Computed values

[DSH] Rb2PdH6 [Fm-3m], strontium replacing rubidium, 1/8 substitution (remark: doubtful): total spin magnetic moment of the cell = 0.250 Bohr magnetons, maximum atom-resolved spin moment = 0.018 Bohr magnetons
[LDA] potassium tetrafluoroargentate(III) (KAgF4) [I4/mcm], oxygen replacing fluorine, x_O = 3.12%: total spin magnetic moment of the cell = 1 Bohr magnetons, maximum atom-resolved spin moment = 0.927 Bohr magnetons
[PBEsol] Hf2ZrSnSe8 [P3m1], bromine replacing selenium (site 3 of 8), 1/24 substitution (remark: doubtful): total spin magnetic moment of the cell = 0.000 Bohr magnetons, maximum atom-resolved spin moment = 0.000 Bohr magnetons
[PBEsol] BaSb2B2O7 [R32], hafnium replacing antimony, 1/8 substitution (remark: doubtful: the moment doesn't fit the electron count, so bands are partly filled on this k-mesh): total spin magnetic moment of the cell = 0.555 Bohr magnetons, maximum atom-resolved spin moment = 0.010 Bohr magnetons
[PBEsol] α-nickel molybdate, chromium replacing nickel (site 2 of 2), 1/4 substitution: total spin magnetic moment of the cell = 8 Bohr magnetons, maximum atom-resolved spin moment = 2.241 Bohr magnetons
[HSE06] Ti3In2Se6 [C2/m], vanadium replacing titanium (site 2 of 2), 1/9 substitution: total spin magnetic moment of the cell = 7.211 Bohr magnetons, maximum atom-resolved spin moment = 2.344 Bohr magnetons
[HLE16] antifluorite magnesium germanide, vanadium replacing magnesium, 1/32 substitution: total spin magnetic moment of the cell = 2.999 Bohr magnetons, maximum atom-resolved spin moment = 3.202 Bohr magnetons
[r2SCAN] barium metasilicate (BaSiO3) [P212121], vanadium replacing silicon, 1/8 substitution: total spin magnetic moment of the cell = 1 Bohr magnetons, maximum atom-resolved spin moment = 0.770 Bohr magnetons
[PBEsol] mullite-type Bi2Al4O9, cadmium replacing aluminum (6-fold site), 1/8 substitution (remark: doubtful): total spin magnetic moment of the cell = 0.500 Bohr magnetons, maximum atom-resolved spin moment = 0.087 Bohr magnetons
[HSE06] Ca2RuH6 [Fm-3m], lithium replacing calcium, 1/8 substitution: total spin magnetic moment of the cell = 1 Bohr magnetons, maximum atom-resolved spin moment = 0.235 Bohr magnetons
[r²SCAN+rVV10] Y4FeGe8 [Pmm2], silicon replacing germanium (site 1 of 8), 1/16 substitution (remark: doubtful: the cells may differ in a second way, such as a distortion that only some of them made, so their differences needn't come from the stated change): total spin magnetic moment of the cell = 3.514 Bohr magnetons, maximum atom-resolved spin moment = 1.857 Bohr magnetons
[r2SCAN] FeNbO4 [C2/m], F substituting for O (site 2 of 4), 1 in 24 (remark: not the ground state): total spin magnetic moment of the cell = 29 Bohr magnetons, maximum atom-resolved spin moment = 3.986 Bohr magnetons
[LDA+U] β-SeO2 [Pmc21], Fe substituting for Se (site 1 of 2), 12.5% Fe: total spin magnetic moment of the cell = 4.002 Bohr magnetons, maximum atom-resolved spin moment = 3.701 Bohr magnetons
[PBEsol+SOC] Rb3OI [P63/mmc], neutral Rb vacancy, 30-atom cell: total spin magnetic moment of the cell = 1 Bohr magnetons, maximum atom-resolved spin moment = 0.240 Bohr magnetons, largest absolute orbital contribution to an atom's magnetic moment = 0.006 Bohr magnetons
[PBEsol] ZnN2H4Te [P21], neutral missing hydrogen atom (site 1 of 4), 32-atom simulation cell: total spin magnetic moment of the cell = 1 Bohr magnetons
[TASK] Li3SbNi2O6 [C2/m], neutral antisite lithium on the nickel sublattice, 36-atom simulation cell: total spin magnetic moment of the cell = 9 Bohr magnetons, maximum atom-resolved spin moment = 1.654 Bohr magnetons
[r2SCAN] RbNaIrF6 [P312], neutral sodium interstitial, 27-atom simulation cell: total spin magnetic moment of the cell = 2 Bohr magnetons, maximum atom-resolved spin moment = 0.404 Bohr magnetons
[PBEsol] MgCr5Se8 [I-4m2], molybdenum replacing chromium (4-fold site), 1/10 substitution: total spin magnetic moment of the cell = 31.98 Bohr magnetons, maximum atom-resolved spin moment = 3.600 Bohr magnetons
[r2SCAN] monoclinic lanthanum tantalate, tin replacing tantalum, 1/4 substitution: total spin magnetic moment of the cell = 1 Bohr magnetons, maximum atom-resolved spin moment = 0.189 Bohr magnetons
[HSE06] antiperovskite tetramanganese nitride [Pm-3m], hydrogen replacing nitrogen, 1/7 substitution: total spin magnetic moment of the cell = 105.7 Bohr magnetons, maximum atom-resolved spin moment = 4.118 Bohr magnetons
[TM] SnGe5Si8 [Cm], neutral missing silicon atom (site 4 of 8), 42-atom simulation cell (remark: doubtful: the moment doesn't fit the electron count, so bands are partly filled on this k-mesh): total spin magnetic moment of the cell = 0.513 Bohr magnetons, maximum atom-resolved spin moment = 0.131 Bohr magnetons
[r2SCAN] CaC2-type barium peroxide, scandium replacing barium, x_Sc = 8.33%: total spin magnetic moment of the cell = 1 Bohr magnetons, maximum atom-resolved spin moment = 0.645 Bohr magnetons
[r2SCAN] Ba2AuInO4 [P4/mmm], mercury replacing gold, 1/4 substitution: total spin magnetic moment of the cell = 1 Bohr magnetons, maximum atom-resolved spin moment = 0.231 Bohr magnetons
[LDA] wurtzite silicon carbide, rhenium replacing silicon, 1/36 substitution: total spin magnetic moment of the cell = 1 Bohr magnetons, maximum atom-resolved spin moment = 0.626 Bohr magnetons